Calculated properties

## monoclinic Ag₃CaInSr (Cm)
GAM results
N(E) within ~0.4 eV of EF: 0.557 states/eV per atom
mixing energy relative to Sr₂Ag₃In and Ca₂Ag₃In in the Cm structure: 5.330 meV atom⁻¹

## orthorhombic AlAuTi (Cmcm)
r2SCAN+SOC results
N(E) within ~0.4 eV of EF: 0.764 states/eV per atom

## tetragonal GaNbZr (I4/mmm)
r²SCAN results
N(E) within ~0.4 eV of EF: 0.743 states/eV per atom

## tetragonal NNiSr₂Zn (P4/mmm)
WC results
N(E) within ~0.4 eV of EF: 0.650 states/eV per atom

## monoclinic Hf₂Ir₆Pt₃Zr (C2/m)
GGA-PBEsol results
N(E) within ~0.4 eV of EF: 0.512 states/eV per atom

## monoclinic NbNi₂Si₃ (Cm)
MS-B86bl results
N(E) within ~0.4 eV of EF: 0.380 states/eV per atom

## monoclinic Cu₅Ge (P2/m)
HSE results
N(E) within ~0.4 eV of EF: 0.228 states/eV per atom

## tetragonal MnSnSr (P4/nmm)
GGA-PBEsol results
remark: not the ground state
N(E) within ~0.4 eV of EF: 0.811 states/eV per atom
near-EF spin polarization: -26.57 %
maximum atom-resolved spin moment: 3.703 Bohr magnetons

## trigonal C₆TiV₂Zr₃ (P3m1), lattice parameters set to Ta₃TiV₂C₆ values
LDA results
N(E) within ~0.4 eV of EF: 0.337 states/eV per atom

## tetragonal AsIn₂Sb (P4/mmm)
HSE results
N(E) within ~0.4 eV of EF: 0.478 states/eV per atom
max. Γ phonon freq. (computed cell): 157.3 1/cm
mixing energy relative to InAs and InSb in the Fm-3m structure: 44.67 meV atom⁻¹

## Ca2AlF8 (C2/m)
r2SCAN+D3(BJ) results
N(E) within ~0.4 eV of EF: 1.045 states/eV per atom

## rhombohedral Ag₄AuCa (R3m)
r²SCAN results
N(E) within ~0.4 eV of EF: 0.373 states/eV per atom
max. Γ phonon freq. (computed cell): 236.6 1/cm
mixing energy relative to CaAu₅ and CaAg₅ in the F-43m structure: -34.43 meV atom⁻¹

## tetragonal SnVZr (P4/nmm)
HSE results
N(E) within ~0.4 eV of EF: 0.409 states/eV per atom

## monoclinic B₄Nb₃Ti (Cm)
HSE results
N(E) within ~0.4 eV of EF: 0.205 states/eV per atom
G_Hill: 217.5 GPa
isotropic Young's modulus in the Voigt–Reuss–Hill (VRH) scheme: 515.2 GPa
max. Γ phonon freq. (computed cell): 669.4 1/cm
mixing energy relative to NbB and TiB in the Cmcm structure: -18.50 meV atom⁻¹
Voigt-Reuss-Hill Poisson ratio ν_VRH: 0.184

## Zn2Co2N (P4/mmm)
r²SCAN results
N(E) within ~0.4 eV of EF: 0.567 states/eV per atom
near-EF spin polarization: -40.92 %
max. Γ phonon freq. (computed cell): 628.2 1/cm
maximum atom-resolved spin moment: 0.898 Bohr magnetons

## monoclinic Ru₃Sc₂Sn (C2/m)
rMS-RPBEl results
N(E) within ~0.4 eV of EF: 0.770 states/eV per atom

## monoclinic Hf₂Se₈SnTi (C2/m)
r²SCAN results
N(E) within ~0.4 eV of EF: 0.194 states/eV per atom

## orthorhombic PtSi (Pnma)
AM05 results
N(E) within ~0.4 eV of EF: 0.247 states/eV per atom

## orthorhombic Al₆CoIr₂Ti₃ (Cmmm), external pressure of 20 GPa
vdW-DF results
N(E) within ~0.4 eV of EF: 0.583 states/eV per atom

## cubic Ir₃PtSn₈ (Pm-3m)
WC results
remark: doubtful
N(E) within ~0.4 eV of EF: 0.361 states/eV per atom

## trigonal PtSe₈Ta₂W (P3m1)
v2-sregTM results
N(E) within ~0.4 eV of EF: 0.522 states/eV per atom

## Cr8Al3B (P422), on the lattice of W8Al3B
r²SCAN results
N(E) within ~0.4 eV of EF: 0.787 states/eV per atom

## monoclinic Nb₃SeTe₈ (C2/m)
rVV10 results
N(E) within ~0.4 eV of EF: 0.725 states/eV per atom
G_Hill: 16.92 GPa
isotropic Young's modulus in the Voigt–Reuss–Hill (VRH) scheme: 44.09 GPa
Voigt-Reuss-Hill Poisson ratio ν_VRH: 0.303

## monoclinic Ca₄SeSn₂Te₇ (Pm)
GGA-PBEsol results
remark: doubtful
N(E) within ~0.4 eV of EF: 0.363 states/eV per atom

## orthorhombic BaCaMo₄O₈ (Amm2)
GGA-PBEsol results
N(E) within ~0.4 eV of EF: 0.311 states/eV per atom

## monoclinic GaOZr₂ (Cm)
HISS results
N(E) within ~0.4 eV of EF: 0.503 states/eV per atom

## Sc3RuAl2 (P4/mmm)
optB86b-vdW results
N(E) within ~0.4 eV of EF: 0.409 states/eV per atom

## cubic GeNiSn (F-43m)
LDA results
remark: doubtful
N(E) within ~0.4 eV of EF: 0.344 states/eV per atom

## tetragonal C₃MoNbTa (P4mm)
r2SCAN+rVV10 results
N(E) within ~0.4 eV of EF: 0.434 states/eV per atom

## monoclinic P₃Sc₆Se₂Te (C2/m), lattice parameters set to Sc₆As₃TeSe₂ values
r²SCAN results
N(E) within ~0.4 eV of EF: 0.435 states/eV per atom

## Sr4Pd4SbAs3 (Imm2)
r²SCAN results
remark: doubtful
N(E) within ~0.4 eV of EF: 0.568 states/eV per atom

## orthorhombic MgNiY₂ (Cmmm)
HSE results
N(E) within ~0.4 eV of EF: 0.588 states/eV per atom